Crystal  System  Functional  Remark  Result
free pair of neutral fluorine and lutetium atoms  lowest state found, positive when the dipole vector (− to +) points toward Lu  scalar-relativistic r2SCAN  -  electric dipole moment at an internuclear distance of 0.2 Å 1.22 D; electric dipole moment at an internuclear distance of 0.25 Å 1.20 D; electric dipole moment at an internuclear distance of 0.3 Å 0.44 D; electric dipole moment at an internuclear distance of 0.35 Å -1.42 D; electric dipole moment at an internuclear distance of 0.4 Å -0.20 D; electric dipole moment at an internuclear distance of 0.45 Å 1.11 D
β-ZrF4(100)  reaction ZrI* + 3 F* → Zr vacancy + ZrF3I(g) at a top Zr atom (originally bonded to 6 F), 1.54 nm² cell  ωB97M-V//r2SCAN+rVV10  not checked against measurements  ΔE_des of the etch product 3.42 eV
dissociative electron capture by Ti(SH)3 in the gas phase giving Ti(SH)2 + SH⁻  -  ωB97M-V//ωB97X-D3(BJ)  not checked against measurements  0 K thermochemical threshold energy 1.01 eV
CH3C(C)C(CH2)CH3 adsorbed on Ru(10-15)  -  rev-vdW-DF2  this method missed its lab check  E_form using CH4 gas and H2 gas as references 3.31 eV